Simulation summary

Compound, Case, Theory, Remark, Result
Si(100)-2×1 fully covered by H–Si–Si–NH2 dimers with the same orientation along the row, "reaction aniline → NHPh* + H* (by N-H scission, opening one of the surface's Si-Si bonds), lateral cell area: 1.18 nm²", r²SCAN+rVV10, this method missed its lab check on barriers; the saddle covers only part of the step, barrier height measured from the adsorbed state 1.22 eV; ΔE‡ relative to the separated reactants 0.57 eV
methylated a-SiO2 (SiOCH model) with 2.8 Si-CH3 and 1.4 OH per nm², "reaction C5H9O2* + H* → tBuCOOH at a full inhibitor layer of pivalic acid (bound by tBuCOOH + OH* → C5H9O2* + H2O; 0.7 per nm²), lateral cell area: 1.45 nm²", rev-vdW-DF2//r²SCAN+rVV10, r2SCAN+rVV10 missed its lab check on layers' densities and losses; a lower path may exist; one patch of a glass that a learned potential made; the products lie above the transition state; the saddle may be that of another motion; the slab may have a lower form, reaction barrier 0.85 eV